compound & space group & case & functional & remark & result \\
\hline
tetragonal dysprosium orthoniobate & - & - & r²SCAN & - & Froehlich coupling parameter of the electron polaron 5.75; averaged LO-phonon energy E$_{LO}$ 64 meV \\
PdSnSe3 & C2/m & - & r²SCAN+SOC & The undoped crystal's own electrons and holes change the coefficient by 10 μV/K or more up to 10¹⁹ per cm³ at 900 K, and the second set's often at heavier doping and lower temperature too. Those values hang on the gap, and on giving electrons and holes the same relaxation time. r2SCAN usually makes a gap too narrow. HSE06 gives these bands a gap of 1.42 eV & electrical conductivity per relaxation time σ/τ of the undoped material at 600 K 0.0019 ×10¹⁸ per Ω m s; electrical conductivity per relaxation time σ/τ of the undoped material at 900 K 0.047 ×10¹⁸ per Ω m s \\
Ca$_{4}$(CN$_{2}$)N$_{2}$ & No. 62 & - & r²SCAN & - & ΔH$_{f}$ -1.01 eV atom⁻¹ \\
niobium monophosphide (NbP) & No. 109 & - & HSE06+SOC & - & intrinsic carrier conc. (T = 300 K) 3.9e+19 per cm³; intrinsic carrier conc. (T = 600 K) 9.3e+19 per cm³; intrinsic carrier conc. (T = 900 K) 1.9e+20 per cm³ \\
Rb$_{3}$ScCl$_{6}$ & No. 225 & conduction electrons & r²SCAN+SOC & - & Seebeck coefficient (1e+18 cm⁻³ doping, 600 K) -791 μV/K; Seebeck coefficient (1e+19 cm⁻³ doping, 600 K) -593 μV/K; Seebeck coefficient (1e+20 cm⁻³ doping, 600 K) -394 μV/K; Seebeck coefficient (1e+21 cm⁻³ doping, 600 K) -193 μV/K \\
CaCuScTe$_{2}$Se & No. 63 & - & r²SCAN & - & ε$_{s}$ 22.6 \\
La2Se2S & Cmc21 & - & r²SCAN+rVV10 and r²SCAN & - & largest thickness-shear coupling k² 2.9 %; highest transverse thin-film piezoelectric coefficient e$_{31}$,f 0.62 C/m2; highest piezoelectric harvester figure of merit 2.3 GPa \\
BaGd2NiO5 & Immm & - & r²SCAN+U & - & one-dimensional r.m.s. amplitude of vibration of barium atoms at 0 K 0.039 Å; one-dimensional r.m.s. amplitude of vibration of gadolinium atoms at 0 K 0.030 Å; one-dimensional r.m.s. amplitude of vibration of nickel atoms at 0 K 0.041 Å; one-dimensional r.m.s. amplitude of vibration of oxygen atoms at 0 K 0.060 Å \\